## Ca3Au2Zn2Sb4 [P-3m1], +2.4% biaxial strain in the (0001) plane
LDA results
DOS within ~0.4 eV of EF: 0.141 states/eV per atom

## C12Br8N4S2 [C2/m, No. 12]
LDA results
DOS within ~0.4 eV of EF: 0.260 states/eV per atom